We ran HSE on SrIn2As2 (R-3m) (on the lattice of SrAl2As2) and found that its computed direct gap E_g,dir is 1.023 eV.
We ran GGA-PBEsol on monoclinic Nb5Se3S (#8) and found that its density of states N(E) averaged over approximately E_F ± 0.2 eV is 0.534 states/eV per atom.
When trigonal Ir2Ga2Sn (#164) is calculated with HSE12, the computed band-gap energy is 0.00 eV.
When rhombohedral GeHfO3 (#160) is calculated with GGA-PBEsol, the c13 is 86.93 GPa, the c33 is 131.3 GPa, the c44 is 44.81 GPa, the Poisson's ratio (Voigt–Reuss–Hill average) is 0.333, the longitudinal sound speed in the polycrystalline material is 5.207 km/s and the aggregate shear-wave velocity V_S is 2.603 km/s.
We ran SCAN+rVV10 on rhombohedral DyPo (#166) (+2.4% biaxial strain in the (11-20) plane) and found that its density of states N(E) averaged over approximately E_F ± 0.4 eV is 1.215 states/eV per atom and its highest spin moment of any atom is 4.331 μB.
We ran r2SCAN-L on Ti6Ge2Pt (P-62m) and found that its atomic volume is 16.5 Å^3/atom.
We ran r²SCAN on cubic CrTl (#227) and found that its ρ is 9.810 g/cm3, its average nearest-neighbor distance is 3.043 Å, its a-axis lattice constant is 7.028 Å and its mean distance d_avg of the 8 nearest atoms from the Tl site is 3.043 Å.
We ran r2SCAN+rVV10 on monoclinic AlInPSb (#6) and found that its harmonic mean of the directional hole effective masses is 0.190 mₑ.
When BaSrRhH5 (Imm2) (+1.2% uniaxial strain along [100]) is calculated with EV93 (remark: doubtful), the m_e* is 0.79 mₑ.
When tetragonal HfSi3C2Ge2 (#115) is calculated with r²SCAN, the atomic volume is 15.1 Å^3/atom.
We ran AM05 on trigonal Co3Pd2Pt3 (#156) and found that its net magnetic moment μ is 0.93 μ_B/atom.
When α-NbO2 (I41/a) is calculated with optPBE-vdW, the m_e* is 3.44 mₑ. Experimentally, NbO2 (I41/a) has an electron mass of 13 m_e.